Within rev-vdW-DF2, CH3CH(CH3)OH* on PF3-precovered Ru(0001), 2.9 PF3 nm⁻² (1.02 nm² surface supercell) is found to have a minimum adsorbate–surface O–Ru distance of 2.23 Å, a C–C bond length in the adsorbate of 1.51 Å and a r(C–O) within the adsorbate of 1.48 Å.